V2N (P-31m), Cd in solid solution, rich limits set by the pure elements or spontaneous vacancies, ignoring other compounds
functional: optB86b-vdW on r2SCAN geometries
remark: the same calculation in r2SCAN missed its lab check
equilibrium activation energy of diffusion by V vacancies, from its most stable site (V-rich): 5.13 eV
equilibrium activation energy of diffusion by V vacancies, from its most stable site (N-rich): 3.48 eV

VN (P-6m2), K in solid solution, rich limits set by the pure elements or spontaneous vacancies, ignoring other compounds
functional: PBEsol on r2SCAN geometries
remark: the same calculation in r2SCAN missed its lab check; a structure wasn't relaxed in its final electronic state; this route is in doubt
equilibrium activation energy of diffusion by V vacancies, from its most stable site (V-rich): 6.69 eV
equilibrium activation energy of diffusion by V vacancies, from its most stable site (N-rich): 3.93 eV